Task: estimate the r²SCAN+U result for K2FeF6 (C2/m).
Answer: magnetization 0.37 T

Q: What does r2SCAN give for LaMnCuGe2 (I-4m2)?
A: The magnetization is 0.49 T and the Fermi-level spin polarization is -34 %.

Q: What does r2SCAN give for Ge₃Ni₄SnY₂ (No. 115)?
A: The number of 5p electrons per tin atom in filled states is 2.8, the tin 5p band centre (filled states only, Fermi level at zero) is -3.96 eV, the number of 4s electrons per germanium atom in filled states is 1.4, the germanium 4s band centre (filled states only, Fermi level at zero) is -9.24 eV, the number of 4p electrons per germanium atom in filled states is 3.1 and the germanium 4p band centre (filled states only, Fermi level at zero) is -3.52 eV.

Q: What does r2SCAN give for HfMn₂Pd₉ (No. 123)?
A: The highest spin moment in any atom-centred sphere is 4.17 μB.

Q: What does r2SCAN give for Cu₂PdSi (No. 119)?
A: The avg. Bader charge (Cu) is 0.13 e, the avg. Bader charge (Pd) is -0.53 e and the avg. Bader charge (Si) is 0.27 e.

Q: What does r2SCAN give for FeGaPtTi (No. 216)?
A: The interband part of Im ε(ω) at a photon energy of 3 eV is 18 and the interband part of Im ε(ω) at a photon energy of 5 eV is 9.0.

Task: estimate the r2SCAN result for AmLaO₅RaZn (No. 69).
Answer: ⟨V_Bader⟩(Ra) 25.2 Å^3, ⟨V_Bader⟩(La) 17.4 Å^3, ⟨V_Bader⟩(Zn) 10.7 Å^3, ⟨V_Bader⟩(Am) 17.2 Å^3 and ⟨V_Bader⟩(O) 13.4 Å^3

Q: What does r²SCAN+rVV10 shifted to the HSE06 gap give for CsAlS3 (Cc)?
A: The long-wavelength refractive index is 1.95, the optical dielectric constant is 3.81, the n(589 nm) is 2.00, the long-wavelength Δn is 0.178, the birefringence Δn at 589 nm is 0.201 and the Abbe number (νd) is 26.

Task: estimate the r²SCAN+rVV10 result for BaYTe2 (R3m).
Answer: plasma energy 3.05 eV, r.m.s. Fermi speed 4.34 ×10⁵ m/s, bulk resistivity × electron mean free path 24.5 ×10⁻¹⁶ Ω m², minimum unscreened plasma frequency 2.21 eV, largest principal plasma frequency 3.39 eV and ρλ along the most favorable axis 20.4 ×10⁻¹⁶ Ω m²

Task: estimate the r2SCAN result for BF₆HRb₂ (No. 8).
Answer: effective electron mass at 2° to the a* axis 0.54 m_0 and effective electron mass m*e (⊥ to that direction) 0.57 m_0

Q: What does r²SCAN+rVV10 give for Cs2Ge2S5 (C2/c)?
A: The ⟨V_Bader⟩(Cs) is 38.6 Å^3, the ⟨V_Bader⟩(Ge) is 12.9 Å^3 and the ⟨V_Bader⟩(S) is 35.2 Å^3.

Q: What does r2SCAN give for Ga5O7(OH) (P63mc)?
A: The mn* parallel to the (001) plane is 0.27 m_0 and the electron effective mass along c is 0.30 m_0.